{"formula": "(001)-oriented rock-salt MnO surface", "sg": "Fm-3m", "case": "t_film = 8.9 Å", "xc": "DFT (LDA)", "remark": "not the ground state", "work function [eV]": 2.88}
{"formula": "(001)-oriented cubic WGe surface", "sg": "P213", "case": "t_film = 5.0 Å", "xc": "DFT-PBEsol", "work function [eV]": 4.59}
{"formula": "InBi", "case": "(100) film, about 12 Å thick", "xc": "DFT-PBEsol", "work function [eV]": 4.11}
{"formula": "Ta2O5", "case": "(010) film, about 13 Å thick, with Se for the outermost O", "xc": "DFT-PBEsol", "work function [eV]": 4.40}
{"formula": "(010)-oriented orthorhombic NbTa2C3 surface", "sg": "Immm", "case": "t_film = 9.0 Å", "xc": "MS2", "work function [eV]": 3.53}
{"formula": "(010)-oriented monoclinic Cr2Nb2CN surface", "sg": "P21/m", "case": "t_film = 9.1 Å", "xc": "DFT-r2SCAN", "work function [eV]": 3.92}
{"formula": "(11-20)-oriented trigonal Al2Co surface", "sg": "P-3m1", "case": "t_film = 5.5 Å", "xc": "BLYP", "work function [eV]": 3.64}
{"formula": "ZrPtSi", "sg": "Pnma", "case": "(010) surface, 7.8 Å film", "xc": "AM05", "work function [eV]": 4.12}
{"formula": "(11-20)-oriented hexagonal ordered Ta0.5Nb0.5C surface", "sg": "P-6m2", "case": "t_film = 7.3 Å", "xc": "RPBE", "work function [eV]": 3.87}
{"formula": "(110)-oriented cubic AlBeB surface", "sg": "F-43m", "case": "t_film = 8.7 Å", "xc": "DFT-PBEsol", "work function [eV]": 4.63}
{"formula": "(001)-oriented alpha-VSr2O4 surface", "sg": "I4/mmm", "case": "t_film = 12.6 Å", "xc": "DFT-r2SCAN", "work function [eV]": 2.01}
{"formula": "monoclinic MoNbSe4", "sg": "Cm", "case": "2D sheet, number of layers: 1", "xc": "PBE+D3(BJ)", "work function [eV]": 5.46}